Computed values

| Compound | Space group | Case | Method | Calculated smallest direct gap [eV] |
|---|---|---|---|---|
| ordered NaTa₀.₅Nb₀.₅O₃ | P4/mmm | -4.5% (001) biaxial strain, out-of-plane dimension fixed | PBE0@PBE | 4.837 |
| ordered Ge₀.₅Si₂.₅N₄ | Pm | biaxial ε_∥ = +2.4%, (010) plane | PBE | 3.883 |